monoclinic FeCoGe2 in P21, no. 4 by DFT-HSE06 → theoretical band gap 0.00 eV
rhombohedral HgTa2S4 in R32, no. 155 by DFT-HSE06 → theoretical band gap 0.00 eV